Computed values

crystal  space group  case  functional  result
3R-CuRhO2  -  (10-10) surface plane, thickness t = 5.3 Å  DFT (PBE)  work function φ 4.95 eV
Sc3B5As8  Pm, no. 6  -  DFT (PBEsol)  mean atomic volume 16.4 Å3/atom